## AgP₂VS₆ (P2/c)
rev-vdW-DF2 results
density of states within about 0.4 eV of the Fermi level: 0.293 states/eV per atom
spin polarisation near the Fermi level: 33.00 %
largest spin moment on one atom: 1.584 μB